Computed values

According to PET-MAD-S 1.6+D3(BJ) (machine-learned potential), AlSc2N3 (aluminum scandium nitride) (P-3m1, No. 164) has a formation energy of -2.0 eV per atom.
At the vdW-DF-C09 level, ordered Pt2Ge1.5Si1.5 (P-6m2, No. 187) (remark: doubtful: it includes the strain energy of another functional's geometry) shows a formation energy of -0.4 eV per atom.
At the MACE-MPA-0 (machine-learned potential) level, CdSi2 (R-3m) shows a formation energy of 0.3 eV per atom.
At the rVV10 level, PtMoS2Te2 (P3m1, No. 156) shows a formation energy of -0.2 eV per atom.
According to r2SCAN, NbCo2Pt (P4/mmm) has a formation energy of -0.3 eV per atom.
According to MACE-MPA-0 (machine-learned potential), Sr2RuNbO6 (strontium ruthenium niobium oxide) (P4/mmm, No. 123) has a formation energy of -2.5 eV per atom.
At the PBE+U level, NaAgFeO2 (sodium silver iron oxide) (Cmc21, No. 36) shows a formation energy of -1.1 eV per atom.
At the PBE level, CaMgNH (C2, No. 5) shows a formation energy of -0.7 eV per atom.
According to r2SCAN, Sr2TiPbO6 (strontium titanium lead oxide) (P4/mmm, No. 123) has a formation energy of -2.6 eV per atom.
At the LDA level, CdHgAsI (P3m1, No. 156) (remark: doubtful: it includes the strain energy of another functional's geometry) shows a formation energy of -0.2 eV per atom.
According to r2SCAN, ZrTaTi2Si4 (zirconium tantalum titanium silicide) (Pmm2, No. 25) (remark: doubtful: it includes the strain energy of another functional's geometry) has a formation energy of -0.4 eV per atom.
At the rSCAN level, BiTaO4 (bismuth tantalum oxide) (Pmn21, No. 31) (remark: doubtful: it includes the strain energy of another functional's geometry) shows a formation energy of -2.3 eV per atom.
According to PBE+D3(BJ), ordered GaTe0.5Se0.5 (P3m1, No. 156) has a formation energy of -0.4 eV per atom.
At the rSCAN level, Ga2B2N3P (Pmm2, No. 25) (remark: doubtful: it includes the strain energy of another functional's geometry) shows a formation energy of 0.0 eV per atom.
At the PET-OMAD-S (machine-learned potential) level, BiNb2AsS4 (P-3m1) shows a formation energy of -0.8 eV per atom.
At the r2SCAN level, ordered Sn0.2Si0.8C (I-4m2, No. 119) (remark: doubtful: it includes the strain energy of another functional's geometry) shows a formation energy of -0.1 eV per atom.